Sr4N2HBr (space group R-3m), S_N defect, 1 in 8 by HSE (remark: doubtful: it includes the strain energy of another functional's geometry) => substitution energy -1.32 eV
TaRuPd2 (space group P4/mmm), Zr_Ta defect, 1 in 8 by r2SCAN+SOC => substitution energy -0.78 eV
fluorite-type nickel disilicide, Be_Ni defect, 1 in 8 by MACE-MPA-0 (machine-learned potential) => substitution energy 2.26 eV
TlPdF3 (space group Pm-3m), In_Tl defect, 1 in 8 by HSE => substitution energy 0.52 eV
MgVI4 (space group R-3m), Li_Mg defect, 1 in 4 by r2SCAN+D3(BJ)-ATM => substitution energy 1.22 eV
A15 triniobium aluminide (space group Pm-3n), Y_Nb defect, 1 in 24 by PET-OMat-S (machine-learned potential) => substitution energy 1.08 eV
YAP (yttrium orthoaluminate), As_Al defect, 1 in 8 by HSE => substitution energy 7.78 eV
Co2Pd3Ni3 (space group Cm), Cu_Pd defect (next to 4 Co, 5 Ni and 3 Pd), 1 in 9 by GGA-PBEsol => substitution energy 0.07 eV
In4Al3P4As3 (space group Cm), Sb_P defect (site 3 of 4), 1 in 12 by r²SCAN => substitution energy 0.99 eV
tin disulfide, O_S defect in a sheet, 1 in 24 by GGA-PBEsol => substitution energy -1.52 eV
InGa5P2As4 (space group Pmm2), Sn_Ga defect (site 1 of 5), 1 in 10 by optB88-vdW (remark: doubtful: it includes the strain energy of another functional's geometry) => substitution energy 1.40 eV
Mg5In (space group C2/m), Al_Mg defect (site 3 of 3), 1 in 45 by r2SCAN+D3(BJ)-ATM => substitution energy 0.23 eV